{"compound": "alpha-KrF2", "space_group": "I4/mmm", "system": "at 2 GPa", "method": "DFT (LDA)", "remark": "doubtful", "hole effective mass (harmonic mean over directions) [m0]": 1.739}
{"compound": "Au4InGaAl2S8", "space_group": "Amm2", "method": "DFT (r2SCAN)", "hole effective mass (harmonic mean over directions) [m0]": 0.985, "median photon energy hν for optical transitions [eV]": 5.440}
{"compound": "tetragonal Ba3 N2 O1 Zn1", "space_group": "P4/mmm, #123", "method": "TASK", "remark": "doubtful", "hole effective mass (harmonic mean over directions) [m0]": 0.682}
{"compound": "Sr4CuAuSb2", "space_group": "P4/mmm", "method": "LDA (VWN)", "remark": "doubtful: the gap is so narrow that the bands may be inverted", "hole effective mass (harmonic mean over directions) [m0]": 0.100}
{"compound": "rhombohedral In1 Lu1 O3", "space_group": "R3c, #161", "system": "on the lattice of LuBiO3", "method": "DFT-PBEsol", "hole effective mass (harmonic mean over directions) [m0]": 0.694, "Hill shear modulus [GPa]": 50.33, "Young's modulus (Voigt–Reuss–Hill average) [GPa]": 125.5, "single-crystal elastic constant C11 [GPa]": 168.3, "single-crystal elastic constant C12 [GPa]": 61.72, "single-crystal elastic constant C13 [GPa]": 37.86}
{"compound": "monoclinic Cd3 Mg1 O6 Zn2", "space_group": "Cm, #8", "method": "DFT-PBEsol", "remark": "doubtful: the gap is so narrow that the bands may be inverted", "hole effective mass (harmonic mean over directions) [m0]": 0.237}
{"compound": "Na2SnI4", "space_group": "Cmmm", "method": "DFT-PBEsol", "remark": "doubtful", "hole effective mass (harmonic mean over directions) [m0]": 0.937}
{"compound": "rhombohedral KNbO3", "space_group": "R3m", "system": "-1.5% biaxial strain in the (11-20) plane", "method": "WC", "remark": "doubtful", "hole effective mass (harmonic mean over directions) [m0]": 1.469}
{"compound": "tetragonal O3 Sn2 Zn1", "space_group": "P4mm, #99", "method": "rev-vdW-DF2", "hole effective mass (harmonic mean over directions) [m0]": 0.850}
{"compound": "trigonal Al5 As3 In1 P3", "space_group": "P3m1, #156", "method": "DFT-PBEsol", "hole effective mass (harmonic mean over directions) [m0]": 0.279, "Hill shear modulus [GPa]": 39.36, "Young's modulus (Voigt–Reuss–Hill average) [GPa]": 100.6, "single-crystal elastic constant C11 [GPa]": 135.6, "single-crystal elastic constant C12 [GPa]": 49.21}
{"compound": "marcasite FeS2", "method": "DFT (r2SCAN)", "hole effective mass (harmonic mean over directions) [m0]": 0.782}
{"compound": "CaIrO3-type MgSiO3", "system": "+1.2% uniaxial strain along [100]", "method": "AK13", "remark": "doubtful", "hole effective mass (harmonic mean over directions) [m0]": 1.293}
{"compound": "palmierite-type Ba3P2O8", "method": "hybrid DFT (HSE06)", "remark": "doubtful: two programs disagree under PBEsol", "hole effective mass (harmonic mean over directions) [m0]": 2.093}
{"compound": "InPS3", "space_group": "Immm", "method": "DFT (r2SCAN)", "remark": "doubtful", "hole effective mass (harmonic mean over directions) [m0]": 0.882}
{"compound": "tetragonal Ag2 F4 Zn1", "space_group": "I4/mmm, #139", "method": "DFT (r2SCAN)", "hole effective mass (harmonic mean over directions) [m0]": 2.226}
{"compound": "trigonal Al3 Ga5 S1 Se7", "space_group": "P3m1, #156", "system": "+4.5% shear strain between [11-20] and [0001]", "method": "r2SCAN+D3(BJ)", "hole effective mass (harmonic mean over directions) [m0]": 0.614, "strain energy per atom [meV/atom]": 1.248, "shear stress [GPa]": 0.330}
{"compound": "ScZrTaO6", "space_group": "P42nm", "system": "+0.75% shear strain between [001] and [110]", "method": "DFT-PBEsol", "hole effective mass (harmonic mean over directions) [m0]": 2.034, "strain energy per atom [meV/atom]": 0.072, "shear stress [GPa]": 0.703}
{"compound": "In2Ga5N7", "space_group": "R3m", "method": "DFT (LDA)", "hole effective mass (harmonic mean over directions) [m0]": 0.323}
{"compound": "orthorhombic Hg4 Pb1 Se1 Te4", "space_group": "Imm2, #44", "method": "HISS+SOC", "remark": "doubtful", "hole effective mass (harmonic mean over directions) [m0]": 0.398}
{"compound": "monoclinic Bi2 O10 S3", "space_group": "C2/c, #15", "system": "on the lattice of Bi2Se3O10", "method": "DFT (r2SCAN)", "remark": "doubtful", "hole effective mass (harmonic mean over directions) [m0]": 3.700}
{"compound": "triclinic Br1 Cl1 Fr5 I3", "space_group": "P-1, #2", "system": "P1 order with 42% unlike pairs", "method": "DFT (r2SCAN)", "remark": "doubtful", "hole effective mass (harmonic mean over directions) [m0]": 1.917}
{"compound": "Bi1 Sb3 Se1 Te5", "system": "two-dimensional (2D) nanosheet, +2% uniaxial strain in its plane, at right angles to a shortest lattice vector", "method": "DFT (r2SCAN)", "hole effective mass (harmonic mean over directions) [m0]": 0.457, "strain energy per atom [meV/atom]": 2.032, "uniaxial stress as force per unit width (positive for tension) [N/m]": 1.004}
{"compound": "rhombohedral Cl6 In2 Pb1 Zn1", "space_group": "R-3, #148", "system": "on the lattice of In2PbMnCl6", "method": "DFT (r2SCAN)", "hole effective mass (harmonic mean over directions) [m0]": 2.029}
{"compound": "hcp Ar", "space_group": "P63/mmc", "method": "HISS", "remark": "doubtful", "hole effective mass (harmonic mean over directions) [m0]": 3.648}